Crystal & Symmetry & Case & Theory & Electronic density of states near the Fermi level (within about 0.2 eV) [states/eV per atom] & Mean Fermi velocity ⟨v_F⟩ [10⁵ m/s] & Spin polarisation in the vicinity of the Fermi level [%] & Maximum site-projected spin moment [Bohr magnetons] & experiment \\
\hline
chromium(III) nitride & #187 & on the lattice of MoN & TPSS & 0.928 & 2.019 & 77.54 & 1.096 & unstrained CrN (NaCl type): ordered moment = 2.4 μB (for Cr, low temperature, neutron diffraction) \\